Simulation summary

formula & case & functional & remark & shift of the vacuum level from the unmodified surface, relative to the potential deep in the slab [eV] \\
\hline
silicon (100) surface, initially bare with p(2×2) buckled dimers, with 3.4 × 10¹⁴ Cl atoms/cm² adsorbed & surface unit cell of 1.18 nm² & HSE06//r2SCAN+rVV10 & r2SCAN+rVV10 missed its lab check on level shifts & 0.50 \\
Cl-adsorbed β-Si$_3$N$_4$(10$\bar{1}$0) (1.5 atoms/nm² added to the pristine surface) & surface unit cell of 1.32 nm² & HSE06//r2SCAN+rVV10 & a rebuilt layer, which a real surface needn't reach & -0.25 \\
AlN(10$\bar{1}$0) (initially clean) + 2.2 HCl(ads) per nm² & surface unit cell of 0.93 nm² & r2SCAN+rVV10 & - & 0.98 \\
initially bare amorphous HfO$_2$ surface after substitution of 2 Cl for each of 0.8 O atoms per nm² & surface unit cell of 1.20 nm² & rev-vdW-DF2//r2SCAN+rVV10 & one patch of a glass that a learned potential made & 0.46 \\
α-quartz SiO2(0001) with 9.7 geminal silanols per nm², after adsorbing 0.7 HCl per nm² & 1.44 nm² cell & rev-vdW-DF2//r2SCAN+rVV10 & - & 0.13 \\
reconstructed clean β-Ga$_2$O$_3$(010) surface after replacement of 5.1 O atoms per nm² with 2 Cl each & surface unit cell of 1.37 nm² & rev-vdW-DF2//r2SCAN+rVV10 & a rebuilt layer, which a real surface needn't reach & 0.15 \\
initially bare amorphous InGaZnO4, after adsorbing 12.0 H per nm² & 1.16 nm² cell & HSE06//r2SCAN+rVV10 & a rebuilt layer, which a real surface needn't reach; one patch of a glass that a learned potential made & -0.83 \\
GaN(0001) with 75% of the surface Ga atoms terminated by OH and 25% by H$_2$O, after replacement of 1.0 OH/nm² with Br & surface unit cell of 1.05 nm² & rev-vdW-DF2//r2SCAN+rVV10 & the polar slab has an unscreened field; the starting surface has a lower form & 0.10 \\